Computed values

Calculations on the Tc$_{4}$N(001) surface (P2/m, #10) with r²SCAN yield a vacuum work function of 4.8 eV. Calculations on cubic HoTl (110) on top of cubic ZnS (110) with r2SCAN+rVV10 (remark: this method failed a lab check: work of separation) yield a work of separation of 1.59 J/m2.